Simulation summary

formula	case	functional	remark	total Bader charge of the atoms that came from the gas (with the products adsorbed) [e]
hydroxylated (0001) surface of α-quartz SiO2 with 9.7 geminal Si-OH groups per nm²	etch step (*O)2SiF2 + SF4(g) → (*O)SiF3 + *OSF3 (SF4 breaking the Si-O back bond), lateral cell size: 1.44 nm²	r2SCAN+rVV10	charges from the smooth valence density	-0.36